Computed values

Crystal, Symmetry, Case, Theory, Mean distance to the nearest neighbour [Å], Distance between the film's outermost nuclei [Å], Shortest distance between two atoms [Å]
Sn2Al3ZnCa3(10-10) surface, No. 189, 6.3 Å slab, DFT (r2SCAN), 2.879, 5.253, 2.725